Computed values

## monoclinic As2Se3 (space group P21/c), interstitial Ta
DD-RSH-CAM results
minimum Ta–Se interatomic distance in charge state +4: 2.43 Å
minimum Ta–Se interatomic distance in charge state +3: 2.50 Å
minimum Ta–Se interatomic distance in charge state +1: 2.42 Å
minimum Ta–Se interatomic distance in charge state -1: 2.47 Å
minimum Ta–Se interatomic distance in charge state -2: 2.50 Å